DFT results

Crystal; Space group; Functional; Bulk modulus B0 [GPa]
Ba2SnSiS6; C2; MACE-MPA-0 (machine-learned potential); 27
Cs2Rb2Cd4Sb3As; I4mm; DFT (PBEsol); 20
Pd2Au8Al; C2/m; EAM (force field); 157
Sr2SH2; P-3m1; r2SCAN meta-GGA; 43
ScZrSnC; P-6m2; PET-OMAD-S (machine-learned potential); 104
SrPd2P4; I4/mmm; DFT (PBEsol); 105
CuAl5; Pmmm; MACE-MPA-0 (machine-learned potential); 85
La3PdPtGe2; C2/c; PET-MAD-S 1.6 (machine-learned potential); 59
Mg2CdHgZn2Te6; C2; DFT (PBEsol); 42
RbGaBiH; P3m1; SG4; 23
Cd3Zn3S2Te2Se2; Pm; PET-OMAD-S (machine-learned potential); 54
RbAgS3; C2/c; DFT (PBEsol); 17
Ca6S5; C2/m; PET-MAD-S 1.6+D3(BJ) (machine-learned potential); 53
TaVSi; P4/nmm; PET-OMat-S (machine-learned potential); 200
CdZn3STe3; Amm2; Stillinger-Weber (force field); 59
AgCdInSe3; Cm; DFT (PBEsol); 53
NbAl; P4/nmm; r2SCAN meta-GGA; 133
Hf3ZrTi2Ni2; I4mm; PET-OMat-S (machine-learned potential); 118
LaY4Au5; P4/mmm; PET-OMat-S (machine-learned potential); 78
Nb3V3CoRh; R3; HISS; 226
CdZn4SSe4; I-4m2; DFT (PBEsol); 65
Ag2SnS2Se; Cmc21; PET-OMAD-S (machine-learned potential); 54
Nb2V3Fe; P63/mmc; PET-OMat-S (machine-learned potential); 185
CaZn2GaAl; Imm2; MACE-MPA-0 (machine-learned potential); 54